DFT results

| Formula | Method | Nearest-neighbor Ru distance at the lowest-energy site [Å] | Height above the topmost atom of the clean surface at the most stable adsorption site [Å] | Bader charge q in the most favorable site [e] | Magnitude of the adatom's Hirshfeld magnetic moment (spin only) at the lowest-energy site [μB] |
|---|---|---|---|---|---|
| single Mg atom adsorbed on Ru(0001) | r2SCAN+rVV10 | 2.66 | 2.12 | 1.23 | 0.00 |